Calculated properties

α-GaN, Pt-on-Ga substitution (Pt(Ga))
functional: DD-RSH-CAM
minimum Pt–N interatomic distance in charge state 0: 2.09 Å
Pt dopant offset from the lattice site at q = 0: 0.02 Å
minimum Pt–N interatomic distance in charge state -1: 2.11 Å
Pt dopant offset from the lattice site at q = -1: 0.25 Å
minimum Pt–N interatomic distance in charge state -2: 2.05 Å
Pt dopant offset from the lattice site at q = -2: 0.51 Å

2H-AlN, Pt interstitial (Pt(i))
functional: DFT-r2SCAN
minimum Pt–N interatomic distance in charge state +4: 2.09 Å
minimum Pt–N interatomic distance in charge state +3: 2.12 Å
minimum Pt–N interatomic distance in charge state +1: 1.95 Å
minimum Pt–N interatomic distance in charge state 0: 2.00 Å
minimum Pt–Al interatomic distance in charge state -2: 2.25 Å